Computed values

| formula | symmetry | functional | CBM effective mass [m_0] |
|---|---|---|---|
| ZrHf2Ba3O9 | P-3m1 | GGA-PBE | 0.47 |